Crystal  Case  Method  Remark  Result
single gas-phase pair of neutral Ga and W atoms  lowest-energy spin-unrestricted solution found  scalar-relativistic LDA  unlike r2SCAN's  net number of unpaired electrons at 1.1 Å 1; net number of unpaired electrons at 1.8 Å 3
single gas-phase pair of neutral Pd and Sn atoms  lowest-energy spin-unrestricted solution found  scalar-relativistic LDA  unlike r2SCAN's  net number of unpaired electrons at 0.45 Å 0.00; net number of unpaired electrons at 0.6 Å 2; net number of unpaired electrons at 1.5 Å 0.00
single gas-phase pair of neutral Ca and Os atoms  lowest-energy spin-unrestricted solution found  scalar-relativistic Hartree-Fock  unlike r2SCAN's  net number of unpaired electrons at 1.6 Å 2; net number of unpaired electrons at 2 Å 4; net number of unpaired electrons at 2.2 Å 4
single gas-phase pair of neutral Li and Cu atoms  lowest-energy spin-unrestricted solution found  scalar-relativistic r2SCAN  -  net number of unpaired electrons at 0.3 Å 2; net number of unpaired electrons at 0.35 Å 2; net number of unpaired electrons at 0.4 Å 2; net number of unpaired electrons at 0.45 Å 2; net number of unpaired electrons at 0.5 Å 2; net number of unpaired electrons at 0.6 Å 0.00
single gas-phase pair of neutral O and Cd atoms  lowest-energy spin-unrestricted solution found  scalar-relativistic r2SCAN  -  net number of unpaired electrons at 1.8 Å 0.00; net number of unpaired electrons at 2 Å 2
single gas-phase pair of neutral Be and Sc atoms  lowest-energy spin-unrestricted solution found  scalar-relativistic Hartree-Fock  unlike r2SCAN's  net number of unpaired electrons at 1.4 Å 3; net number of unpaired electrons at 1.5 Å 3; net number of unpaired electrons at 2 Å 1; net number of unpaired electrons at 2.2 Å 1
single gas-phase pair of neutral Al and Cs atoms  lowest-energy spin-unrestricted solution found  scalar-relativistic ωB97M-V  unlike r2SCAN's  net number of unpaired electrons at 0.8 Å 2; net number of unpaired electrons at 0.9 Å 2; net number of unpaired electrons at 1 Å 2
single gas-phase pair of neutral C and Sr atoms  lowest-energy spin-unrestricted solution found  scalar-relativistic r2SCAN  -  net number of unpaired electrons at 1.6 Å 0.00; net number of unpaired electrons at 1.8 Å 2; net number of unpaired electrons at 2 Å 4
single gas-phase pair of neutral Cl and Cr atoms  lowest-energy spin-unrestricted solution found  scalar-relativistic ωB97M-V  unlike r2SCAN's  net number of unpaired electrons at 1.2 Å 3; net number of unpaired electrons at 1.3 Å 3; net number of unpaired electrons at 1.4 Å 3
single gas-phase pair of neutral Rh and Ir atoms  lowest-energy spin-unrestricted solution found  scalar-relativistic ωB97M-V  unlike r2SCAN's  net number of unpaired electrons at 0.45 Å 0.00; net number of unpaired electrons at 1.2 Å 0.00
single gas-phase pair of neutral He and O atoms  lowest-energy spin-unrestricted solution found  scalar-relativistic r2SCAN  -  net number of unpaired electrons at 0.05 Å 0.00; net number of unpaired electrons at 0.07 Å 0.00; net number of unpaired electrons at 0.1 Å 0.00; net number of unpaired electrons at 0.125 Å 0.00; net number of unpaired electrons at 0.15 Å 0.00; net number of unpaired electrons at 0.2 Å 0.00
single gas-phase pair of neutral Fe and Re atoms  lowest-energy spin-unrestricted solution found  scalar-relativistic Hartree-Fock  unlike r2SCAN's  net number of unpaired electrons at 2 Å 1
an isolated pair of neutral Sr and Pb atoms  lowest electronic state found, spin-unrestricted  scalar-relativistic r2SCAN  -  net number of unpaired electrons at 1.5 Å 0.00; net number of unpaired electrons at 1.6 Å 0.00; net number of unpaired electrons at 1.8 Å 0.00; net number of unpaired electrons at 2 Å 0.00; net number of unpaired electrons at 2.2 Å 2
an isolated pair of neutral I and W atoms  lowest electronic state found, spin-unrestricted  scalar-relativistic PBE0  unlike r2SCAN's  net number of unpaired electrons at 0.5 Å 3; net number of unpaired electrons at 1.8 Å 3
an isolated pair of neutral Ag and Hf atoms  lowest electronic state found, spin-unrestricted  scalar-relativistic r2SCAN  -  net number of unpaired electrons at 0.4 Å 3; net number of unpaired electrons at 0.45 Å 5; net number of unpaired electrons at 0.5 Å 5; net number of unpaired electrons at 0.6 Å 5; net number of unpaired electrons at 0.7 Å 5; net number of unpaired electrons at 0.8 Å 3
single gas-phase pair of neutral He and Zn atoms  lowest-energy spin-unrestricted solution found  scalar-relativistic PBE0  unlike r2SCAN's  net number of unpaired electrons at 0.5 Å 0.00
single gas-phase pair of neutral P and Au atoms  lowest-energy spin-unrestricted solution found  scalar-relativistic r2SCAN  -  net number of unpaired electrons at 1.2 Å 2; net number of unpaired electrons at 1.3 Å 2; net number of unpaired electrons at 1.4 Å 2; net number of unpaired electrons at 1.5 Å 2; net number of unpaired electrons at 1.6 Å 2; net number of unpaired electrons at 1.8 Å 2
single gas-phase pair of neutral Cl and Zr atoms  lowest-energy spin-unrestricted solution found  scalar-relativistic CCSD(T)  unlike r2SCAN's  net number of unpaired electrons at 1 Å 1; net number of unpaired electrons at 1.3 Å 1
single gas-phase pair of neutral Cl and Sc atoms  lowest-energy spin-unrestricted solution found  scalar-relativistic CCSD(T)  unlike r2SCAN's  net number of unpaired electrons at 1 Å 2; net number of unpaired electrons at 1.2 Å 0.00; net number of unpaired electrons at 2 Å 0.00
an isolated pair of neutral Ne and Ca atoms  lowest electronic state found, spin-unrestricted  scalar-relativistic r2SCAN  -  net number of unpaired electrons at 0.4 Å 2; net number of unpaired electrons at 0.45 Å 2; net number of unpaired electrons at 0.6 Å 2; net number of unpaired electrons at 0.7 Å 2; net number of unpaired electrons at 0.8 Å 2; net number of unpaired electrons at 0.9 Å 0.00
single gas-phase pair of neutral Be and Pb atoms  lowest-energy spin-unrestricted solution found  scalar-relativistic MP2  unlike r2SCAN's  net number of unpaired electrons at 0.6 Å 0.00
single gas-phase pair of neutral Ni and Cs atoms  lowest-energy spin-unrestricted solution found  scalar-relativistic r2SCAN  -  net number of unpaired electrons at 0.3 Å 1; net number of unpaired electrons at 0.35 Å 1; net number of unpaired electrons at 0.4 Å 1; net number of unpaired electrons at 0.45 Å 3; net number of unpaired electrons at 0.5 Å 3; net number of unpaired electrons at 0.6 Å 1
an isolated pair of neutral Ru and Ag atoms  lowest electronic state found, spin-unrestricted  scalar-relativistic CCSD(T)  unlike r2SCAN's  net number of unpaired electrons at 1.5 Å 1; net number of unpaired electrons at 1.6 Å 1
isolated neutral Cs–Cs atom pair  lowest-energy spin-unrestricted solution found  scalar-relativistic r2SCAN  -  net number of unpaired electrons at 2.4 Å 0.00; net number of unpaired electrons at 2.6 Å 0.00; net number of unpaired electrons at 2.8 Å 0.00; net number of unpaired electrons at 3 Å 0.00; net number of unpaired electrons at 3.25 Å 0.00; net number of unpaired electrons at 3.5 Å 0.00